## Cd7S2Se2Te3 (R3m)
DFT (LDA) results
remark: doubtful: it includes the strain energy of another functional's geometry
formation enthalpy: -0.46 eV per atom

## B2Fe (Pmmn, No. 59)
DFT (PBEsol) results
formation enthalpy: -0.34 eV per atom

## Li2GeTe3 (Imm2)
hybrid DFT (HSE06) results
formation enthalpy: -0.60 eV per atom

## As2BGa2Sb (Imm2, No. 44)
WC results
formation enthalpy: -0.06 eV per atom

## RhTiZr (P4/nmm, No. 129)
r²SCAN-L results
formation enthalpy: -0.55 eV per atom

## BaSbO3 (R-3)
rev-vdW-DF2 results
remark: doubtful: it includes the strain energy of another functional's geometry
formation enthalpy: -2.26 eV per atom

## IrSn2 (P42/mnm)
optB86b-vdW results
formation enthalpy: -0.18 eV per atom

## LiZn2InSe4 (I-42m)
SCAN results
remark: doubtful: it includes the strain energy of another functional's geometry
formation enthalpy: -0.89 eV per atom

## MoN2Ta (P321, No. 150)
DFT (r2SCAN) results
formation enthalpy: -0.83 eV per atom

## ordered Rb0.5K0.5O3 (C2/m, No. 12)
MACE-MPA-0 (machine-learned potential) results
remark: doubtful: it relaxed to a cell whose proportions differ from the given one's by over 8%
formation enthalpy: -0.87 eV per atom

## B6NP5 (P3m1, No. 156)
DFT (r2SCAN) results
formation enthalpy: -0.36 eV per atom

## Pb5S2SeTe2 (C2/m, No. 12)
DFT (PBEsol) results
formation enthalpy: -0.46 eV per atom